Task: estimate the vdW-DF2 result for HfZr2Rh3 (space group Immm, no. 71).
Answer: density of states within about 0.4 eV of the Fermi level 0.538 states/eV per atom

Task: estimate the WC result for Zr3GaC (space group Cmcm, no. 63).
Answer: density of states within about 0.4 eV of the Fermi level 0.692 states/eV per atom